AlAs [F-43m], recoiling Al atom, bonded to 4 As, 144-atom cell at 0 K, kicked along [0.27 -0.77 1], 48° from pointing at a bonded neighbour, on a line that passes 1.0 Å from the Al atom 3.9 Å ahead, one trajectory after a recoil of 10.9 eV / r2SCAN molecular dynamics / distance of the struck atom from its site (at 3.84 fs) 0.34 Å / distance of the struck atom from its site (at 5.14 fs) 0.45 Å / distance of the struck atom from its site (at 7.82 fs) 0.67 Å / distance of the struck atom from its site (at 10.64 fs) 0.89 Å / distance of the struck atom from its site (at 16.74 fs) 1.33 Å / distance of the struck atom from its site (at 24.86 fs) 1.86 Å
N2H4 adsorbed on Mo(110) precovered with 1.1 C6H6 per nm², 1.75 nm² cell / optB88-vdW//rev-vdW-DF2 (remark: the same calculation in rev-vdW-DF2 missed its lab check on clean surfaces) / adsorption energy (negative if bound) -1.49 eV
ZB AlN:Ca,O (2.08% of cations replaced by Ca, 2.08% of anions by O), stress-free, Al$_{47}$CaN$_{47}$O SQS supercell, one configuration / HSE06 on r2SCAN+rVV10 geometries (remark: this method missed its lab check) / calculated band gap (counting any defect levels) 4.0 eV
rock-salt ZnO with 4.17% Y substitution and 2.08% compensating cation vacancies (both per cation site), stress-free, Zn$_{45}$Y$_{2}$O$_{48}$ SQS supercell, one configuration / r2SCAN+rVV10 (remark: this method missed its lab check) / energy relative to the wurtzite phase 113.5 meV per formula unit
hydroxylated alpha-phase Al$_{2}$O$_{3}$ (0001) with 15.3 × 10¹⁴ bridging OH groups per cm², Cl atom (in Cl2Si; bonded to Si; accepting an H bond from O; Cl-Si 2.19 Å) of the adsorbed product of the step O-H* + O-SiCl3* → (O)2SiCl2* + HCl (earlier: SiCl4 binds at O-H and loses Cl as HCl), surface coverage 0.73 nm⁻² / HSE06 ΔSCF on r2SCAN+rVV10 geometries (remark: not checked against measurements; the product may have lower forms) / core-level Cl 2p3/2 binding-energy shift (relative to Cl bonded to Si in gaseous SiCl4) -3.35 eV
V_O + 2H defect close to the orthorhombic Hf$_{0.5}$Zr$_{0.5}$O$_{2}$(100)/amorphous SiO$_{2}$ interface, d = 3.0 Å from interface 1, in the o-Hf$_{0.5}$Zr$_{0.5}$O$_{2}$ region / HISS (remark: one site in one model; not checked against measurements) / binding energy (positive if bound) relative to 2 free H atoms (charge +1 before and after) 3.71 eV / binding energy (positive if bound) relative to 2 free H atoms (charge 0 before and after) 5.60 eV / binding energy (positive if bound) relative to 2 free H atoms (charge -1 before and after) 5.62 eV / binding energy (positive if bound) relative to 2 free H atoms (charge -2 before and after) 5.53 eV / binding energy (positive if bound) relative to 2 free H atoms (Fermi level at the CBM of orthorhombic Hf0.5Zr0.5O2) 5.53 eV
polar orthorhombic (Pca21) Hf$_{0.5}$Zr$_{0.5}$O$_{2}$ with N on 3.12% of the anion sites and compensating vacancies on 1.56% of the O sites, ε = 0% (biaxial), (111) film, Hf$_{16}$Zr$_{16}$O$_{61}$N$_{2}$ SQS supercell, uniform P reversal along the tetragonal-mediated path / r2SCAN+rVV10 (remark: this method missed its lab check; real films switch at far lower fields) / intrinsic coercive field from the path's steepest slope (forward) 12.7 MV/cm / intrinsic coercive field from the path's steepest slope (backward) 9.6 MV/cm
amorphous In-Ga-Zn oxide (In:Ga:Zn = 1:3:2), Ga atom (bonded to 5 O; 3.14 Å from the defect) at interstitial H (charge -1; as H on metal; nearest metals In at 1.8 Å, In at 2.3 Å, Ga at 2.4 Å, Ga at 2.7 Å and Ga at 3.1 Å) / r2SCAN (remark: not checked against measurements; a learned potential made the glass; usually not the lowest form at this charge; includes a lasting rearrangement of the glass; without the cell's charged background, about 0.2 eV higher per unit of positive charge; with the core hole its sign may differ) / initial-state Ga 1s binding-energy shift (relative to its element's mean in the defect-free film) 0.12 eV / initial-state Ga 1s binding-energy shift (relative to the same atom without the defect) 0.01 eV
Ni$_{2}$Al$_{3}$ [P$\bar{3}$m1], Ag diffusion via vacancies, Al-site substitutional–vacancy pair, vacancy also on the Al site / r2SCAN / Bader charge of Ag (at the transition state) -0.67 e / magnetic moment of Ag (at the transition state) 0 μB / relaxation volume (at the transition state) 1.5 Å³ / shortest Ag-Ni distance (at the transition state) 2.53 Å / shortest Ag-Al distance (at the transition state) 2.67 Å
GeO$_{2}$(110) (rutile, initially clean) following 1:2 O-to-Cl exchange of 1.9 O/nm², 1.07 nm² surface cell / HSE06//r2SCAN+rVV10 (remark: sensitive to the slab's thickness) / highest occupied level of the slab's upper half (relative to vacuum) -8.71 eV / lowest unoccupied level of the slab's upper half (relative to vacuum) -4.99 eV
amorphous indium gallium zinc oxide with an atomic ratio of In:Ga:Zn = 2:1:1, O atom (bonded to 2 In and 2 Zn; 3.79 Å from the defect) at an O vacancy with one H 2.1 Å away (charge -1; as H on metal; the missing O was bonded to 2 In and 1 Ga; the metals nearest to the vacant site are Ga at 1.5 Å, In at 1.7 Å, In at 2.3 Å, Ga at 3.8 Å and In at 3.9 Å) / LAK on r2SCAN geometries (remark: such values missed their lab check; a learned potential made the glass; metals trap two of the electrons, and in HSE06 such forms are almost never as stable as charge +1) / quadrupole coupling C_Q of ¹⁷O 4.01 MHz
reaction Ni(dmap)2* → Ni(dmap)* + dmap* on Ni/Si-terminated NiSi(111) precovered with 1.3 dmap per nm², 1.54 nm² cell, dmap: 1-dimethylamino-2-propoxide / harmonic transition-state theory on optB88-vdW//rev-vdW-DF2 (remark: the same calculation in rev-vdW-DF2 missed its lab check on clean surfaces' barriers; an earlier saddle may be higher; may be too fast, as any rise to the separated fragments isn't counted) / log10 of the forward rate constant in s⁻¹ (200 °C) 8.0 / log10 of the forward rate constant in s⁻¹ (300 °C) 8.7 / log10 of the forward rate constant in s⁻¹ (400 °C) 9.3 / log10 of the reaction probability per collision from the gas (300 °C, if the layer doesn't block it) 0.0
BN [F-43m], interstitial Fe, charge -1, 1 unpaired electron, no free-carrier scattering, 1e20 defects/cm³ / r2SCAN + T-matrix and Boltzmann transport (remark: this method missed its lab check on dopants that give free carriers; the defect's scattering is probably a little low; leaves out scattering by the defect's spin or reorientation; may not be converged in the phonon mesh) / reduction of the lattice thermal conductivity at 300 K 72 % / added thermal resistivity at 300 K 3.2 m K/kW
2H-tungsten diselenide, N-Nb pair (NSe–NbW), 2H polytype, at the measured lattice, charge -1, Cs symmetry, local vibrational mode: the 3rd highest of 3 / PBEsol / harmonic wavenumber 555 cm-1
rhodium (Rh) [Fm$\bar{3}$m], cleavage through a sheet of Ru on Rh sites in the (111) plane, 1 Ru per 4 primitive in-plane unit cells (planar density 4.0 × 10¹⁴ cm⁻²), electrically neutral cell, fracture plane between layers initially 2.19 Å apart / r2SCAN (remark: may be of another magnetic state; r2SCAN probably overstates the clean faces' magnetism) / largest atomic magnetic moment (at a rigid opening of 0.9 Å) 0.67 μB / largest atomic magnetic moment (at a rigid opening of 1.4 Å) 0.89 μB / largest atomic magnetic moment (at a rigid opening of 2.2 Å) 0.95 μB / largest atomic magnetic moment (rigidly separated, far apart) 0.88 μB
hexagonal gallium nitride, Cd-P pair (CdGa–PN), charge 0, spin 1/2, about Cs symmetry, nucleus: Ga with 3 N at 1.92 to 1.94 Å and 1 P at 2.22 Å, 2.22 Å from the atom with the most spin, mean of 2 alike / r2SCAN on HSE06 geometries (remark: the isotropic part lacks core polarization; in a test radical the isotropic part was over 25% off the all-electron value) / isotropic ⁶⁹Ga hyperfine coupling a -53.2 MHz / axial ⁶⁹Ga hyperfine coupling b (A∥ = a + 2b) 1.04 MHz
O vacancy–La complex (2 La in place of 2 neighbouring Hf) near the interface between monoclinic HfO$_{2}$(001) and amorphous SiO$_{2}$, 0.2 Å inside the m-HfO$_{2}$ layer, measured from interface 1 / TASK (remark: one site in one model; shallow levels aren't counted; the defect moves or rebonds away from this site) / stable charge with the Fermi level at the VBM of monoclinic HfO2 0.00 e / stable charge with the Fermi level at the CBM of monoclinic HfO2 -2 e
amorphous gallium-zinc oxide (5:1 Ga:Zn), O atom (bonded to 2 Ga and 2 Zn; to 2 Ga and 1 Zn without the defect; 2.39 Å from the defect) at interstitial H (charge -1; as H on metal; nearest metals Ga at 1.5 Å, Ga at 2.4 Å, Ga at 2.6 Å, Ga at 3.0 Å and Ga at 3.1 Å) / r2SCAN (remark: such values missed their lab check; a learned potential made the glass; usually not the lowest form at this charge) / quadrupole coupling C_Q of ¹⁷O -3.98 MHz / field-gradient asymmetry η 0.78
hydroxylated m-ZrO$_{2}$(001) slab with 7.5 bridge-bonded OH per nm² of surface, surface O atom (bonded to 2 Zr, and to Hf of the adsorbate; 0.1 Å below the adsorbate-free surface's top heavy atom; one of 2 alike) beside the adsorbed product of the step O-H* + O-Hf(NEtMe)3* → (O)2Hf(NEtMe)2* + HNEtMe (earlier: Hf(NEtMe)4 binds at O-H and loses NEtMe as HNEtMe), surface coverage 0.93 nm⁻² / HSE06 ΔSCF on r2SCAN+rVV10 geometries (remark: its lab check passed, but had no case like this; the product may have lower forms) / core-level O 1s binding energy (from the vacuum level of the adsorbate-free surface, calibrated to one measured line) 534.87 eV / core-level O 1s binding-energy shift (relative to the substrate's own line) -0.17 eV
bare Cu(111), Si atom (bonded to 3 O and C) of intact adsorbed (3-aminopropyl)triethoxysilane, coverage 0.67 per nm² / r2SCAN ΔSCF on r2SCAN+rVV10 geometries (remark: not checked against measurements; the hole is probably overscreened in this small cell) / core-level Si 2p3/2 binding-energy shift (relative to Si bonded to 3 O and C in gaseous APTES, after adding the adsorbate-free surface's work function) -0.05 eV / final-state (screening) part of the Si 2p3/2 shift (relative to Si bonded to 3 O and C in gaseous APTES, after adding the adsorbate-free surface's work function) -1.34 eV
β-Si$_{3}$N$_{4}$(0001) functionalized with NH$_{2}$ at 6.0/nm² and NH at 6.0/nm², band of the symmetric N-H stretch of weakly hydrogen-bonded NH2 bonded to Hf and Si (2 modes per cell) at the reacting site after the step N-H* + N-Hf(NH2)3* → (N)2Hf(NH2)2* + NH3 (earlier: HfCl4 binds at N-H and loses Cl as HCl, then NH3 replaces the grafted group's Cl with NH2, releasing HCl (three times)), cell area 1.5 nm² / r2SCAN+rVV10 (remark: the product may have lower forms) / mean length of the stretching bonds 1.018 Å / Cartesian force constant between the bond's two atoms (along the bond) 39.4 eV/Å² / hydrogen-bond length from H to N 2.27 Å
amorphous Ga-Zn oxide (Ga:Zn = 1:1), Zn atom (bonded to 4 O at 1.87 to 2.28 Å), defect-free, quenched sample 4 / r2SCAN with semicore states (remark: such values missed their lab check; a learned potential made the glass) / quadrupole coupling C_Q of ⁶⁷Zn 38.3 MHz
hydrogen-terminated Si$_{0.5}$Ge$_{0.5}$ (100)-(2×1) with singly capped dimer atoms, modified by adding 4.9 × 10¹⁴ cm⁻² of HF, recoil ejection of GeH2SiF3 from the surface, T = 0 K, supercell area 1.22 nm², outward normal recoil of the whole GeH$_{2}$SiF$_{3}$ species, with its Ge atom 1.66 Å deeper than the topmost atom and 1 Ge–Si bond to the surface / r2SCAN molecular dynamics (remark: not checked against measurements; may be off, as the trajectory didn't conserve energy well; a weaker kick sends it skimming sideways, and might free it in the end; the threshold for a recoil of one of its atoms alone could be quite different) / threshold recoil energy 4.44 eV / ratio of the threshold recoil energy to the frozen-atom removal energy 1.58
Zr [P63/mmc], Os on Zr's site at the I2 stacking fault on (0001) / RPBE on r2SCAN geometries (remark: not checked against measurements; a lower structure may be missing; may be too low, as whole planes slid) / segregation energy (on the site nearest the fault plane, negative if bound) 0.108 eV / segregation energy (on the lowest site near the fault, negative if bound) -0.167 eV